First-principles data

When C14H8MnN8 in C2/c is calculated with r2SCAN+rVV10, the net magnetization is 0.00 μ_B/atom.

When Bi2LaNi2 in P4/nmm, No. 129 is calculated with DFT (r2SCAN), the average interband ε₂ between 800 and 2500 nm is 32.